Computed values

We ran optB86b-vdW on Cs2MoNaF6 in Fm-3m (-2.4% biaxial strain in the (111) plane) and found that its max. atomic spin moment ms is 2.592 μB.
We ran revTPSS on ferrous metasilicate (FeSiO3) in C2/c, monoclinic (spins alternating (001) planes) and found that its max. atomic spin moment ms is 3.540 μB.